When the gas-phase reaction Ga(iPrCp) → Ga + iPrCp is calculated with ωB97M(2)//PBE0-D3(BJ) (remark: not checked against measurements), the bond strength as the dissociation enthalpy at T = 298 K is 356.4 kJ/mol. When the gas-phase reaction HfCl3(NHEt) → HfCl3 + NHEt is calculated with CCSD(T)//PBE0-D3(BJ) (remark: not checked against measurements), the bond strength as the dissociation enthalpy at T = 298 K is 429.8 kJ/mol. When the gas-phase reaction Se(vinyl)Cl → SeCl + vinyl is calculated with ωB97M-V//PBE0-D3(BJ) (remark: not checked against measurements), the bond strength as the dissociation enthalpy at T = 298 K is 295.6 kJ/mol, the free energy change ΔG for the reaction at 298 K, 1 bar is 248 kJ/mol, the free energy change ΔG for the reaction at 500 K, 1 bar is 215 kJ/mol and the free energy change ΔG for the reaction at 700 K, 1 bar is 182 kJ/mol. We ran r²SCAN-D4//PBE0-D3(BJ) on the gas-phase reaction ZnEt2(NCMe) → ZnEt2 + MeCN (NCMe: acetonitrile) (remark: not checked against measurements; a ligand is only loosely held) and found that its bond strength as the dissociation enthalpy at T = 298 K is 18.4 kJ/mol. We ran ωB97M(2)//PBE0-D3(BJ) on the gas-phase reaction YCp2(vinyl) → YCp2 + vinyl (remark: not checked against measurements) and found that its bond strength as the dissociation enthalpy at T = 298 K is 342.8 kJ/mol. We ran ωB97M(2)//PBE0-D3(BJ) on the gas-phase reaction Ga(mmp) → Ga + mmp (mmp: 1-methoxy-2-methyl-2-propoxo) (remark: not checked against measurements) and found that its bond strength as the dissociation enthalpy at T = 298 K is 432.2 kJ/mol. We ran PBE0-D3(BJ) on the gas-phase reaction WOCl4 → WCl4 + O (remark: not checked against measurements) and found that its bond strength as the dissociation enthalpy at T = 298 K is 569.1 kJ/mol and its ΔrS(298 K, 1 bar) is 157 J/(mol K). When the gas-phase reaction InH2(NH2) → InH(NH2) + H is calculated with PBE0-D3(BJ) (remark: not checked against measurements), the bond strength as the dissociation enthalpy at T = 298 K is 290.5 kJ/mol and the ΔrS(298 K, 1 bar) is 116 J/(mol K).